Crystal	Symmetry	Functional	Result
Ca6RuN5	Cmcm	r2SCAN	largest magnetic moment from the spin density integrated over an atomic sphere 0.43 μ_B
C3H7ClFN	P21/c, monoclinic	r²SCAN+rVV10	elastic constant C11 31.8 GPa; elastic constant C12 15.3 GPa; elastic constant C13 15.8 GPa; elastic constant C22 15.7 GPa; elastic constant C23 12.3 GPa; elastic constant C33 40.5 GPa
BaAg6F12	R-3m	r2SCAN	average QTAIM charge of Ag 1.08 e; average QTAIM charge of Ba 1.73 e; average QTAIM charge of F -0.68 e
Mg3Sc	P63/mmc, hexagonal	r2SCAN	real part ε1 of the complex permittivity for 633 nm light -10; ε2 at 633 nm 15
SmBiNi2O6	R3	r²SCAN+U	electric field gradient Vzz at Bi 8.09 ×10²¹ V/m²; asymmetry parameter of the electric field gradient at Bi 0.00; abs(CQ) for Bi 82.5 MHz; maximum bismuth nuclear quadrupole resonance (NQR) frequency 13.8 MHz
SrPd2InGa2	P-3m1	r2SCAN	formation energy from the elements -0.64 eV per atom
IrCo2ScB	P4/mmm, tetragonal	r2SCAN	interband part of Im ε(ω) at a photon energy of 0.5 eV 23; interband part of Im ε(ω) at a photon energy of 0.75 eV 26; interband part of Im ε(ω) at a photon energy of 1 eV 27; interband part of Im ε(ω) at a photon energy of 1.25 eV 20; interband part of Im ε(ω) at a photon energy of 1.5 eV 24; interband part of Im ε(ω) at a photon energy of 2 eV 23
Pt2Te	P63/mmc, hexagonal	r2SCAN	interband part of Im ε(ω) at a photon energy of 3 eV 14; interband part of Im ε(ω) at a photon energy of 5 eV 8.0